DFT results

With r2SCAN+rVV10, we obtain for a hydrogen adatom on silver (100) a d(ad–Ag), shortest, most stable site of 2.08 Å, a height h at the preferred adsorption site, above the top atom of the clean surface of 0.53 Å, a Bader charge q in the most favorable site of -0.24 e and an adatom spin moment magnitude (Hirshfeld) at the preferred adsorption site of 0.00 Bohr magnetons.